Simulation summary

| compound | symmetry | system | functional | remark | result |
|---|---|---|---|---|---|
| monoclinic HfO2 | P21/c | C on O's site next to N on O's site, charge +2, at a 3-fold site of O, C1 symmetry, local vibrational mode: the only one, mainly a stretch of N-C | r2SCAN meta-GGA | its lab check passed, but had no case like this | wave number within the harmonic approximation 1716 cm-1; harmonic vibrational frequency with the defect's ¹⁴N replaced by ¹⁵N 1690 cm-1; harmonic LVM frequency (defect carbon as ¹³C instead of ¹²C) 1679 cm-1 |
| amorphous phase of In-Ga-Zn-O with 2:3:1 cation stoichiometry | - | O atom (bonded to 2 In and 1 Ga at 1.96 to 2.09 Å), defect-free, quenched sample 2 | r2SCAN meta-GGA | such values missed their lab check; a learned potential made the glass | ¹⁷O NMR quadrupolar coupling parameter C_Q 4.98 MHz; ηQ 0.33 |
| P4mm BaTiO3(001) ferroelectric capacitor with SrO-terminated SrRuO3(001) top and bottom electrodes in short circuit | - | 17 cation planes thick, ending in TiO2, at -2% biaxial strain, cubic perovskite SrRuO3 strained to fit the film, abrupt single-domain model, at the interface that the polarization points away from | r2SCAN+rVV10 | not checked against measurements | 2D density of Ti(film)···Sr(electrode) close contacts 26.5 per nm²; d_min(Ti_film–Sr_electrode) 3.37 Å; ⟨d⟩ of Ti(film)–Sr(electrode) contacts 3.37 Å; 2D density of Ba(film)···Sr(electrode) close contacts 6.6 per nm²; d_min(Ba_film–Sr_electrode) 3.96 Å; ⟨d⟩ of Ba(film)–Sr(electrode) contacts 3.96 Å |
| gas-phase reaction [AlEt3]2 → 2 AlEt3 | - | - | PBE0-D3(BJ) | - | ΔH_diss at 298 K 103.6 kJ mol⁻¹; ΔS_rxn at 298 K and 1 bar 221 J/(mol K) |
| Re-Al compound ReAl12 | Im-3, no. 204 | r2SCAN structure | DFT (PBEsol) | - | ρ₀λ product (constant mean free path approximation) 23.1 ×10⁻¹⁶ Ω m² |
| short-circuited Ta(001)/Hf0.5Zr0.5O2(001)/Ta(001) capacitor with the film in the ferroelectric Pca2_1 phase | - | 8 cation planes thick, ordered alloy, bcc Ta strained to fit the film, abrupt single-domain model, polarization counted from cubic fluorite | TASK on r2SCAN+rVV10 geometries | not checked against measurements | electric field in the film perpendicular to the interfaces (positive in the polarisation direction) -2.2 MV/cm |
| reaction Mo(acac)3(g) + 9/2 CH3CH2OH(g) → Mo(s) + 21/2 CH3CHO(g) + 3/2 C2H4(g) | - | acac: acetylacetonate | rev-vdW-DF2 | this method missed its lab check, putting depositions too far uphill | E_elec(products) − E_elec(reactants) 7.24 eV; reaction free energy at 200 °C with each gas at 1 bar 0.81 eV; reaction free energy at 300 °C with each gas at 1 bar -0.34 eV; reaction free energy at 400 °C with each gas at 1 bar -1.48 eV |
| Co-decorated Σ9 (114)[1-10] symmetric tilt grain boundary in bcc W | - | substituting for W, 1.17 solute atoms per nm² | r2SCAN + Landauer transport | this method missed its lab check on pure metals' clean boundaries; the functionals differ widely on the added resistance; what a magnetic solute adds depends strongly on the functional; the functionals differ on the solute's moment; may not be converged | solute contribution to the specific grain boundary resistance 0.010 fΩ m²; area-normalized resistance 1.33 fΩ m²; average electron reflection coefficient 53.7 %; Landauer conductance divided by cross-sectional area 0.4028 ×10¹⁵ S/m² |
| pristine am-InGaZnO4 surface | - | Si atom (in SiH3; bonded to 3 H, and to O of the surface) of reacted SiH4 (split into SiH3 (on O) and H (on Ga)), coverage 0.86 per nm² | HSE06 ΔSCF on r2SCAN+rVV10 geometries | its lab check passed, but had no case like this; one small patch, and a learned potential made the glass; other products may be lower | BE(Si 2p3/2) relative to E_vac of the surface prior to adsorption (single-line experimental calibration) 106.37 eV |
| Si dangling bond back-bonded to three Si atoms near the Al2O3/Si(001) interface | - | 0.9 Å into the Si from interface 1, the upper (001) face of Si against Al2O3, total charge 0, reaction: Si• + H2 → Si-H + H | r2SCAN meta-GGA | one path at one site in one model; the bonds that change differ from those named; the released atom ends up bonded, not free; the same calculation in HSE06 missed its lab check | energy of the initial state with respect to the neutral dangling bond plus free H2 0.33 eV; transition-state energy relative to the isolated neutral dangling bond and gas-phase H2 1.27 eV; final-state energy relative to the isolated neutral dangling bond and gas-phase H2 -0.25 eV; ΔE(∞), reactants and products each at infinite separation 1.51 eV |
| gas-phase ion-pair formation e⁻ + PH2(NMe2) → PH(NMe2)⁺ + H⁻ + e⁻ | - | - | CCSD(T)//ωB97X-D3(BJ) | not checked against measurements | thermochemical onset at 0 K 9.04 eV |
| Ga2O3 (amorphous) | - | O atom (bonded to 3 Ga; 3.00 Å from the defect) at an O vacancy holding one H (charge +1; as H on metal; the missing O was bonded to 3 Ga; nearest metals Ga at 1.8 Å, Ga at 2.0 Å, Ga at 2.9 Å, Ga at 3.0 Å and Ga at 3.4 Å) | LAK on r2SCAN geometries | such values missed their lab check; a learned potential made the glass | ¹⁷O NMR quadrupolar coupling parameter C_Q 4.01 MHz |
| RuAl | Pm-3m | Ni migration by the vacancy mechanism, on Ru's site, paired with a vacancy of Ru | optB86b-vdW on r2SCAN geometries | not checked against measurements; activation energies built on it missed their lab check | activation energy for migration in three dimensions 2.28 eV; highest saddle-point energy for solute jumps, relative to the most stable solute–vacancy pair 2.00 eV |
| Sc5Pt9Si7 (scandium platinum silicide) | P-6, no. 174 | r2SCAN structure | r2SCAN + Boltzmann transport with a constant mean free path | this method missed its lab check; so anisotropic that a polycrystal's value can lie far from the mean | ordinary low-field Hall coefficient RH for B ∥ a at 295 K (negative for electrons) 30.2 ×10⁻¹⁰ m³/C; ordinary weak-field Hall coefficient at 295 K with the field along the c axis (negative for electron-like carriers) -26.6 ×10⁻¹⁰ m³/C; ordinary RH at 295 K (low-field limit, directional average, negative if electron-like) 11.3 ×10⁻¹⁰ m³/C |
| bcc Mo(110) / 3 atomic planes of Ta-terminated rock-salt TaN(111) / hcp Ru(0001) junction | - | listed from the bottom up, matched at 10:9:12 surface cells, strained by up to 2.5%, each crystal's close-packed rows turned from the last one's by 0° then 29° | r2SCAN + Landauer transport | this method missed its lab check on sharp joins of pure metals; an idealized interface | area-normalized resistance 1.68 fΩ m²; mean electron reflection probability for incidence from the lower Mo 62.9 %; electron reflection coefficient R (mean), top Ru side incidence 76.0 %; Landauer conductance divided by cross-sectional area 0.4133 ×10¹⁵ S/m² |
| bond scission of adsorbed CH3CH2OH that gives CH3CH2O* and H* on nickel (111) | - | - | rev-vdW-DF2 | this method missed its lab check | Ea from the adsorbed reactant 0.85 eV; energy of the activated complex relative to the reactant in the gas phase 0.20 eV |
| ZrCp(NMe2)3 adsorbed on a free monolayer of MoS2 | - | coverage 0.72 per nm², intact | ωB97M-V//r2SCAN+rVV10 | not checked against measurements | electronic adsorption energy ΔE_ads, exothermic negative -0.92 eV |
| ScAl7N8 (scandium aluminum nitride) | Cm, no. 8 | La_Sc, an ordered alloy | r2SCAN meta-GGA | - | d_min(La–N), q = +1 2.23 Å; off-center distance of the La dopant, charge state +1 0.19 Å |
| the reaction SiHCl3* → SiHCl2* + Cl* on Cu(111) | - | - | harmonic transition-state theory on rev-vdW-DF2 | this method missed its lab check on barriers | 200 °C forward rate constant, log10(k/s⁻¹) 5.2; 300 °C forward rate constant, log10(k/s⁻¹) 6.5; 400 °C forward rate constant, log10(k/s⁻¹) 7.5; log₁₀(k_−1/s⁻¹), reverse step, per site with θ = 1 for each reacting adsorbate, T = 300 °C 1.6; log10 of the fraction of gas-phase collisions with the surface that lead to reaction at 300 °C -6.5 |
| a-SiO2 (4.1 OH/nm²) | - | reaction O-H* + Ru(EtCp)2 → O-Ru(EtCp)* + EtCpH (Ru(EtCp)2 = bis(ethylcyclopentadienyl)ruthenium) at a full inhibitor layer of (3-aminopropyl)triethoxysilane (bound by APTES + H* → SiC7H18NO2* + C2H6O; 1.4 per nm²), 1.45 nm² cell, gas at 10 Pa | transition-state theory on r2SCAN+rVV10 | not checked against measurements; an unconfirmed saddle; one patch of a glass that a learned potential made; the slab has a lower form; with estimated vibrations | activation energy for reaction out of the adsorbed state from the Arrhenius equation at 250 °C 2.70 eV; log10 of the prefactor of the reaction from the adsorbed state in s⁻¹ at 250 °C 11.1; common logarithm of the forward reaction rate coefficient (per second, from the adsorbed state) at 250 °C -14.9; base-10 logarithm of the reverse rate coefficient in s⁻¹ at 250 °C 6.4; log10 of the reaction probability at 250 °C -25.9 |
| the reaction SiH2F* → SiH2* + F* on Si-terminated Mo3Si(110) | - | - | rev-vdW-DF2 | not checked against measurements | reaction energy with each species adsorbed separately 0.04 eV |
| amorphous phase of In-Ga-Zn-O with 1:3:6 cation stoichiometry | - | In atom (bonded to 4 O and 1 H; to 5 O without the defect; 1.83 Å from the defect) at an O vacancy holding two H (charge 0; as two H on metals; the missing O was bonded to 1 In, 1 Ga and 1 Zn; nearest metals Ga at 2.2 Å, Zn at 2.2 Å, In at 2.3 Å, Zn at 3.3 Å and Zn at 3.5 Å) | LAK on r2SCAN geometries | such values missed their lab check, which had only other elements; a learned potential made the glass | ¹¹⁵In quadrupole coupling C_Q (eQV_zz/h) 223 MHz |
| an isolated pair of neutral Se and Te atoms | - | lowest electronic state found, head-on collision, by centre-of-mass energy | scalar-relativistic r2SCAN | not checked against measurements | minimum internuclear distance at a collision energy of 1000 eV 0.673 Å; minimum internuclear distance at a collision energy of 3000 eV 0.4742 Å |
| gas-phase ion-pair formation e⁻ + InCl3(NHMe2) → InCl2(NHMe2)⁺ + Cl⁻ + e⁻ | - | - | PBE0-D3(BJ)//ωB97X-D3(BJ) | not checked against measurements | thermochemical onset at 0 K 7.24 eV |
| O vacancy occupied by two H in amorphous In-Ga-Zn oxide with In:Ga:Zn = 1:1:2 | - | Fermi level at the conduction band minimum, against ½O2 and ½H2 | r2SCAN meta-GGA | a learned potential made the glass; not checked against measurements | standard deviation of the site-dependent formation energy for the charge state q = +2 0.21 eV; standard deviation of the site-dependent formation energy for the charge state q = 0 0.26 eV |
| Te_int inside the layer in free-standing GaTe monolayer | - | - | rev-vdW-DF2 | the same atoms are lower as another defect; one charge is never the lowest in HSE06 (negative U); such values missed their lab check | trap level Et − Ev (0/−1) 1.98 eV; trap depth Ec − Et (0/−1) -0.53 eV; ε(0/-1) vs. vacuum -3.52 eV; trap level Et − Ev (−1/−2) 1.64 eV; trap depth Ec − Et (−1/−2) -0.19 eV; ε(-1/-2) vs. vacuum -3.85 eV |
| adsorbed H2 on Ru(0001) with preadsorbed CH3 at 6.9 per nm² | - | 1.02 nm² cell | rev-vdW-DF2 | - | q_ads (Bader) -0.08 e; work function shift upon adsorption 0.10 eV; highest harmonic vibrational frequency of the adsorbate 2242 cm-1 |
| gas-phase reaction Ni(allyl)(hfac) → Ni(allyl) + hfac | - | hfac: hexafluoroacetylacetonato | a collision-limit estimate on r2SCAN-D4//PBE0-D3(BJ) | not checked against measurements | log10(k∞,max/s⁻¹) at 200 °C -35.4; log10(k∞,max/s⁻¹) at 300 °C -25.5; log10(k∞,max/s⁻¹) at 400 °C -18.5 |
| tetragonal (P42/nmc) ZrO2 with Sn on 37.5% of the cation sites | - | stress-free, one quasi-random Zr20Sn12O64 cell | r2SCAN meta-GGA | the same calculation in r2SCAN+rVV10 missed its lab check; functionals disagree widely | direction-averaged clamped-strain static permittivity 62.7; lowest principal clamped static permittivity ε^S 16.0; intermediate principal low-frequency dielectric constant at constant strain, ionic plus electronic 65.3; ε_max^S (static, largest principal value) 106.9 |
| reaction of HF with SiF3(SiH2OH) in water to give SiHF3 and SiH2F(OH) | - | undissociated molecules at 1 mol/L in pure water, no explicit solvent | r2SCAN-D4/SMD//B3LYP-D4 | checked against only a few measurements; the continuum hydrates HF too weakly | free-energy change ΔG from reactants to products at 25 °C -159.0 kJ mol⁻¹ |
| gaseous HfH2 | - | name: hafnium dihydride | ωB97M-V//ωB97X-D3(BJ) | spin-contaminated | Hf(5d) character of the hole left by vertical ionisation 50 %; Hf(6s) character of the hole left by vertical ionisation 40 %; share of the vertical-ionization hole orbital not accounted for by the isolated atoms' occupied shells 8 %; r.m.s. radius of the orbital that loses an electron on vertical ionisation 1.7 Å |
| a Si dangling bond (backed by three C) near the interface of nitrided SiO2 on the polar faces of 4H-SiC | - | 0.7 Å into the 4H-SiC from interface 1, the Si face, (0001), of 4H-SiC against nitrided SiO2, total charge 0, reaction: Si• + H2 → Si-H + H | HSE06 hybrid DFT | one path at one site in one model; the end is hardly a minimum; this method missed its lab check | ETS − EFS 0.01 eV; ΔE = E_final − E_initial 0.59 eV |